HfFeAl5 (P4/mmm), at 5 GPa | r2SCAN meta-GGA | ΔV/V0 -3.663 %
trigonal As3GaIn5N3 (P3m1, no. 156), at 10 GPa | r2SCAN meta-GGA | ΔV/V0 -7.667 %
tetragonal CrV5W2 (I4/mmm, no. 139), at 6 GPa | r2SCAN meta-GGA | ΔV/V0 -2.424 %
SeO3 (P-421c), at 6 GPa | r2SCAN+D3(BJ) | ΔV/V0 -16.77 %
tetragonal HfIn5Rh (P4/mmm, no. 123), at 1 GPa | r2SCAN meta-GGA | ΔV/V0 -1.016 %
trigonal Al2La3O9Ti (P-3m1, no. 164), at 12 GPa | r2SCAN meta-GGA | ΔV/V0 -5.063 %
C2H10N2O5 (P21212), at 2 GPa | r2SCAN+D3(BJ) | ΔV/V0 -6.283 %
Ca4SnTe5 (I4/mmm), at 6 GPa | r2SCAN meta-GGA | ΔV/V0 -10.91 %
S (P21/c), at 2 GPa | r2SCAN+D3(BJ) | ΔV/V0 -10.75 %
Pb4CdS2Se3 (R3m), at 4 GPa | DFT (PBEsol) | ΔV/V0 -5.705 %
hexagonal Au3CuNi8 (P-6m2, no. 187), at 6 GPa | DFT (PBEsol) | ΔV/V0 -2.860 %
Zr2VS4Se2 (P3m1), at 2 GPa | r2SCAN+D3(BJ) | ΔV/V0 -5.215 %